Within HSE06-D3(BJ)//r2SCAN+rVV10, the etch step (*N)(*O)2Si(NH2) + HF(g) → (*N)(*O)SiF(NH2) + *OH (HF breaking the Si-O back bond) on NH2/OH/NH-terminated a-Si2N2O (1.7, 3.4 and 3.4 groups/nm², respectively) (Si center, neighbors before reaction O (1.63 Å), O (1.64 Å), N (1.71 Å) and N (1.72 Å), scission of the 1.63 Å bond, 1.18 nm² cell) (remark: not checked against measurements; its edge-sharing tetrahedra may be unusually reactive; one patch of a glass that a learned potential made; one site of one small amorphous model; the surface is metastable, as it has a lower form) is found to have a reaction energy from separated reactants to product of -0.21 eV.

Within PW6B95-D3(BJ)//ωB97X-D3(BJ), the gas-phase reaction MoOCl4 + SiH3OSiOSiH3 → MoO(SiCl(OSiH3)2)Cl3 (second reactant: a molecular model of a twofold Si, which is a silylene; surface modeled: silica) (remark: not checked against measurements) is found to have a ΔHr(T = 298 K) of -219.4 kJ mol⁻¹.

Within r2SCAN, diamond (Fd-3m) with Tl on 1.56% of the C sites (2.8×10²¹ cm⁻³) (periodic array of neutral dopants, at the undoped r2SCAN lattice, no spin-orbit coupling) (remark: not checked against measurements) is found to have a valence-band velocity renormalisation factor relative to the pristine band, unfolded, at one hole per dopant of 0.79, a spectral weight retained by the unfolded valence band at the level one hole per dopant would reach of 61 %, a fraction of valence-band states on Tl at the Fermi energy set by one hole per dopant of 2.8 % and a fraction of undoped valence-band states on the atom that the dopant replaces, at EF for one hole per dopant of 1.6 %.

Within transition-state theory on HSE06-D3(BJ)//r2SCAN+rVV10, the reaction O-AlMe2* + AcOH → O-AlMe(OAc)* + CH4 (co-reactant's ligand exchange; following O-H* + AlMe3 → O-AlMe2* + CH4; the grafted Al is bonded to one O and one OH of the surface) on (101) face of α-cristobalite (SiO2) bearing 4.9 single silanols (≡Si–OH) per square nanometre (periodic cell with a 1.63 nm² cross section) (remark: r2SCAN+rVV10 missed its lab check on barriers) is found to have a log10(kf/s⁻¹) at 100 °C starting from the adsorbed pre-reaction complex of 9.5, a log10(kf/s⁻¹) at 200 °C starting from the adsorbed pre-reaction complex of 10.3, a log10(kf/s⁻¹) at 300 °C starting from the adsorbed pre-reaction complex of 10.9 and a log10(kf/s⁻¹) at 400 °C starting from the adsorbed pre-reaction complex of 11.3.

A Ga atom (bonded to 4 O; 2.56 Å from the defect) at interstitial H (charge +1; as a hydroxyl; nearest metals Zn at 2.3 Å, Ga at 2.6 Å, Ga at 2.7 Å, In at 2.9 Å and Zn at 2.9 Å) in non-crystalline In–Ga–Zn oxide with [In]:[Ga]:[Zn] = 1:1:4 was studied in HSE06 on r2SCAN geometries (remark: such values missed their lab check; a learned potential made the glass), where its ⁷¹Ga NMR quadrupolar coupling parameter C_Q equals -8.3 MHz.

Within HSE06 on r2SCAN+rVV10 geometries, polar Pca2₁ HfO2 containing Lu on 6.25% of cation sites together with compensating O-site vacancies on 1.56% of O sites (uniform switching with polar-spacer interchange, (001) film, ε_biax = -2%, one quasirandom Hf30Lu2O63 cell) is found to have a calculated band gap (at the transition state) of 5.4 eV.

an added nitrogen atom in amorphous W4N (single cell, bottleneck of the minimum-barrier percolating pathway, d(W) = 1.91, 1.96, 2.03, 2.17 Å, no zero-point correction) was studied in r2SCAN (remark: not checked against measurements; the glass itself settled at a saddle, which makes this unsure; exchange with the host's own atoms wasn't searched, and may be easier; for H in metallic glasses such barriers are mostly above the measured ones; a learned potential made the glass), where its overall activation barrier per atom for permeation from N2 in the gas phase equals 1.19 eV.

Within LAK on r2SCAN geometries, an O atom (bonded to 2 Ga and 1 Zn; 3.43 Å from the defect) at interstitial H (charge +1; as a hydroxyl; nearest metals Ga at 2.4 Å, Ga at 2.6 Å, Ga at 2.8 Å, In at 3.1 Å and Zn at 3.1 Å) in amorphous In-Ga-Zn oxide (In:Ga:Zn = 2:1:1) (remark: such values missed their lab check; a learned potential made the glass) is found to have a ¹⁷O C_Q of -4.47 MHz.

Within r2SCAN, Ir substituting for Al at the coincidence interface of IrAl(110) with O-terminated α-quartz SiO2(0001) (most stable site, one antisite atom per 1.27 nm², matched at 10:6 surface cells, rotated by 0°, SiO2 strained by 1.4% and -0.6%) (remark: an idealized interface, with no sites tried inside the SiO2; the partner has distorted; the host has moments that may be an artifact) is found to have a d_min(Ir-O) at the antisite atom of 2.23 angstrom, a d_min(Ir-Ir) from the antisite atom of 2.61 angstrom, a d_min(Ir-Al) at the antisite atom of 2.68 angstrom, a Bader charge on the Ir antisite atom of 0.07 e, an Ir-antisite magnetic moment (Hirshfeld) of 0.03 μB and a volume of the Voronoi cell centered on the antisite Ir atom of 15.3 Å3.

the sublimation 1/2 Ga2(C11H23NO3)2(Me)2(s) → GaC12H26NO3(g) (C11H23NO3 has SMILES COCCN(CC(C)(C)[O-])CC(C)(C)[O-]) (molecular crystal, P-1, Z = 1 per primitive cell, hypothetical packing taken from the Al analogue) was studied in PBE0-D4//rev-vdW-DF2 (remark: the same calculation in rev-vdW-DF2 missed its lab check on differences between like compounds), where its electronic energy change on sublimation (no vibrational terms) equals 154.0 kJ mol⁻¹ and its latent heat of sublimation at 298 K equals 148.3 kJ mol⁻¹.

a single Co adatom on monolayer 1T-PtS2 was studied in rev-vdW-DF2 (remark: the same calculation in r2SCAN+rVV10 missed its lab check on barriers), where its adatom migration barrier for hopping in the most favourable direction equals 0.245 eV.

an MFM capacitor at V = 0 (film: Pca21 HfO2 (001), both electrodes: W (110)) (8 cation planes thick, bcc W strained to fit the film, abrupt single-domain model, polarization counted from cubic fluorite, with 1 O removed for each outermost cation at its top interface, polarized toward the top interface, planes counted from the interface that the polarization points away from) was studied in r2SCAN+rVV10 (remark: not checked against measurements), where its out-of-plane polar displacement of cations relative to anions in cation layer 2 equals 0.23 angstrom, its out-of-plane polar displacement of cations relative to anions in cation layer 3 equals 0.25 angstrom, its out-of-plane polar displacement of cations relative to anions in cation layer 4 equals 0.25 angstrom, its out-of-plane polar displacement of cations relative to anions in cation layer 5 equals 0.25 angstrom, its out-of-plane polar displacement of cations relative to anions in cation layer 6 equals 0.24 angstrom and its out-of-plane polar displacement of cations relative to anions in cation layer 7 equals 0.23 angstrom.

Pd on the Ti site (PdTi) in rutile titania in P4_2/mnm, tetragonal (total spin moment of 1 μB in the -1 charge state and 2 μB in the -2 charge state) was studied in HSE06 + one-dimensional multiphonon theory (remark: a lower electronic state was found; depends on the cell's size; from an extrapolated curve; other routes probably dominate; such values missed their lab check badly, and real capture can be far faster), where its electron-capture cross section of the -1 charge state at room temperature, direct multiphonon process equals 8e-18 cm², its electron-capture cross section of the -1 charge state at 150 K, direct multiphonon process equals 1.1e-17 cm², its electron-capture cross section of the -1 charge state at 450 K, direct multiphonon process equals 6.3e-18 cm², its nonradiative electron capture coefficient at room temperature, direct multiphonon emission, for a center initially in charge state -1 equals 9.9e-11 cm³/s and its activation energy of the electron capture cross-section near 300 K, charge state -1 equals -0.01 eV.

A Mo atom (bonded to 2 O and 2 Cl, and to O of the surface) of intact adsorbed MoO2Cl2 on MgO with a hydroxylated (111) face carrying bridging OH at an areal density of 13.1 nm⁻² (surface concentration Γ = 1.09 nm⁻²) was studied in HSE06 ΔSCF on r2SCAN+rVV10 geometries (remark: not checked against measurements; a bond of the surface opens; less sure, as electrons probably drifted into a level that the hole pulls down; less sure for a transition metal in a compound), where its Mo 3d5/2 BE shift relative to gas-phase MoO2Cl2 (Mo bonded to 2 O and 2 Cl) equals -4.20 eV.

Vanadium on the Mo site in dimolybdenum nitride (Mo2N) in I4_1/amd, tetragonal was studied in r2SCAN, where its Bader charge on V equals 1.15 e, its μ(V) equals 0 μB, its relaxation volume equals -2.2 Å3 and its d_min(V-N) equals 1.99 angstrom.

Re at the Sn position in rutile O₂Sn (spin-polarized, total moment 2 μB at charge state +1 and 3 μB at charge state 0) was studied in HISS + one-dimensional multiphonon theory with HSE06 coupling (remark: other routes probably dominate; depends on where the coupling is taken; such values missed their lab check badly, and real capture can be far faster), where its electron-capture cross section of the +1 charge state at room temperature, direct multiphonon process equals 8.2e-18 cm².